Calculated properties

Within HSE06 hybrid DFT, KAg₅Si₃O₉ (space group P2₁2₁2₁) is found to have a theoretical least direct gap of 2.80 eV.

Within HSE06 hybrid DFT, CsRb2VTe4 (space group Pnma) is found to have a theoretical least direct gap of 1.56 eV.

Within HSE06 hybrid DFT, MnTeO4 (space group P2/c) is found to have a theoretical least direct gap of 2.13 eV and a density of 5.78 g/cm³.

Cs₂BeSnTe₄ (space group Fddd) was studied in HSE06 hybrid DFT, where its theoretical least direct gap equals 1.89 eV and its theoretical band gap with spin-orbit coupling equals 1.63 eV.